Simulation summary

[rev-vdW-DF2] reaction MoO2(acac)2(g) + 1/3 (CH3)2NNH2(g) → Mo(s) + 1/3 CH3NCH2(g) + 11/3 CH3CHO(g) + 1/3 HCN(g) + 7/3 CO(g), acac: acetylacetonate (remark: this method missed its lab check, putting depositions too far uphill): electronic reaction energy = 6.47 eV, reaction free energy with each gas at 1 bar (200 °C) = 1.69 eV, reaction free energy with each gas at 1 bar (300 °C) = 0.79 eV, reaction free energy with each gas at 1 bar (400 °C) = -0.09 eV
[r²SCAN+rVV10//rev-vdW-DF2] the reaction TiBr4(g) + 7/6 Al(CH3)3(g) → TiAl(s) + 1/6 AlBr3(g) + 7/2 CH3Br(g) (remark: this method missed its lab check, putting depositions too far uphill): electronic reaction energy = 4.15 eV, reaction free energy with each gas at 1 bar (200 °C) = 3.59 eV, reaction free energy with each gas at 1 bar (300 °C) = 3.46 eV, reaction free energy with each gas at 1 bar (400 °C) = 3.34 eV
[optB88-vdW//rev-vdW-DF2] reaction Co(Me-amd)2(g) + 2 SiH3N(CH3)2(g) → CoSi2(s) + 2 CH3NC(CH3)NCH2(g) + 2 CH3NCH2(g) + 5 H2(g), Me-amd: N,N'-dimethylacetamidinate (remark: this method missed its lab check, putting depositions too far uphill): electronic reaction energy = 3.16 eV, reaction free energy with each gas at 1 bar (200 °C) = -1.11 eV, reaction free energy with each gas at 1 bar (300 °C) = -1.84 eV, reaction free energy with each gas at 1 bar (400 °C) = -2.57 eV
[r²SCAN+rVV10//rev-vdW-DF2] reaction Rh(EtCp)(chd)(g) + 13/2 N2H4(g) → Rh(s) + 13 HCN(g) + 15 H2(g), chd: 1,3-cyclohexadiene (remark: this method missed its lab check, putting depositions too far uphill): electronic reaction energy = 17.89 eV, reaction free energy with each gas at 1 bar (200 °C) = -0.10 eV, reaction free energy with each gas at 1 bar (300 °C) = -2.99 eV, reaction free energy with each gas at 1 bar (400 °C) = -5.92 eV
[RPBE//rev-vdW-DF2] the reaction Rh(C2H4)2Cp(g) + 2 AlH(CH3)2(g) → RhAl(s) + AlCp(g) + 1/3 CH2CHCCH(g) + 2 C2H4(g) + H2(g) + 8/3 CH4(g) (remark: this method missed its lab check, putting depositions too far uphill): electronic reaction energy = -2.67 eV, reaction free energy with each gas at 1 bar (200 °C) = -4.81 eV, reaction free energy with each gas at 1 bar (300 °C) = -5.24 eV, reaction free energy with each gas at 1 bar (400 °C) = -5.66 eV
[rev-vdW-DF2] overall reaction WF₆(g) + (7/4) Si₂H₆(g) = WSi₂(s) + (3/2) SiF₄(g) + (21/4) H₂(g) (remark: this method missed its lab check, putting depositions too far uphill): electronic reaction energy = -6.52 eV, reaction free energy with each gas at 1 bar (200 °C) = -8.51 eV, reaction free energy with each gas at 1 bar (300 °C) = -8.89 eV, reaction free energy with each gas at 1 bar (400 °C) = -9.27 eV
[optB88-vdW//rev-vdW-DF2] reaction 3 IrCp(CO)2(g) + 5 SiH3CH3(g) → Ir3Si5(s) + 3 CpH(g) + 5/2 C2H4(g) + 6 CO(g) + 17/2 H2(g) (remark: this method missed its lab check, putting depositions too far uphill): electronic reaction energy = 2.75 eV, reaction free energy with each gas at 1 bar (200 °C) = -5.00 eV, reaction free energy with each gas at 1 bar (300 °C) = -6.43 eV, reaction free energy with each gas at 1 bar (400 °C) = -7.85 eV
[rev-vdW-DF2] reaction Ru(acac)3(g) + [Al(N(CH3)2)3]2(g) → Ru(s) + 2 Al(N(CH3)2)2(acac)(g) + Hacac(g) + 2 CH3NCH2(g) + 1/2 H2(g), Hacac: acetylacetone (enol), acac: acetylacetonate (remark: this method missed its lab check, putting depositions too far uphill): electronic reaction energy = 0.00 eV, reaction free energy with each gas at 1 bar (200 °C) = -3.35 eV, reaction free energy with each gas at 1 bar (300 °C) = -3.97 eV, reaction free energy with each gas at 1 bar (400 °C) = -4.58 eV
[optB88-vdW//rev-vdW-DF2] reaction TiCpCl3(g) + 7/6 Si3H8(g) → TiSi2(s) + CpH(g) + 3/2 SiCl2(g) + 25/6 H2(g) (remark: this method missed its lab check, putting depositions too far uphill): electronic reaction energy = 2.78 eV, reaction free energy with each gas at 1 bar (200 °C) = 0.10 eV, reaction free energy with each gas at 1 bar (300 °C) = -0.40 eV, reaction free energy with each gas at 1 bar (400 °C) = -0.91 eV
[r²SCAN+rVV10//rev-vdW-DF2] the reaction MoO2Br2(g) + 10 SiH3Cl(g) → MoSi2(s) + SiBr2(g) + 5 SiCl2(g) + 2 SiO(g) + 15 H2(g) (remark: this method missed its lab check, putting depositions too far uphill): electronic reaction energy = 10.52 eV, reaction free energy with each gas at 1 bar (200 °C) = 2.75 eV, reaction free energy with each gas at 1 bar (300 °C) = 1.31 eV, reaction free energy with each gas at 1 bar (400 °C) = -0.15 eV
[r²SCAN+rVV10//rev-vdW-DF2] reaction Sc(acac)3(g) + 3 [AlCl3]2(g) + 6 H2(g) → Al3Sc(s) + 3 Al(acac)Cl2(g) + 12 HCl(g), acac: acetylacetonate (remark: this method missed its lab check, putting depositions too far uphill): electronic reaction energy = 13.91 eV, reaction free energy with each gas at 1 bar (200 °C) = 10.29 eV, reaction free energy with each gas at 1 bar (300 °C) = 9.55 eV, reaction free energy with each gas at 1 bar (400 °C) = 8.82 eV
[rev-vdW-DF2] reaction Ir(CH2CHCH2)3(g) + 3/2 H2(g) → Ir(s) + 3 CH3CHCH2(g) (remark: this method missed its lab check, putting depositions too far uphill): electronic reaction energy = -2.26 eV, reaction free energy with each gas at 1 bar (200 °C) = -2.95 eV, reaction free energy with each gas at 1 bar (300 °C) = -3.14 eV, reaction free energy with each gas at 1 bar (400 °C) = -3.31 eV